trifluoroacetylacetone (enol) adsorbed on Ru(0001), with a full layer of H in fcc hollows, molecularly adsorbed at 0.99 per nm² by r2SCAN+rVV10 => shortest non-bonded adsorbate H to surface Ru distance 3.21 Å